Simulation summary

At the r2SCAN level, Sc₃CoRu₂Ga₃ (P6̄2m) shows a reflectivity at 450 nm of 52 %, a reflectivity at 550 nm of 53 %, a reflectivity at 633 nm of 53 % and a reflectivity at 650 nm of 55 %.

According to HSE06, MnBrCl (C2/m) has a calculated E_gap of 4.49 eV.